Calculated properties

Within HSE06 hybrid DFT, cubic KNbO3 (+1% [001] uniaxial strain, lateral dimensions fixed) (remark: doubtful: two programs disagree under PBEsol) is found to have an extinction coefficient at 193 nm of 1.252.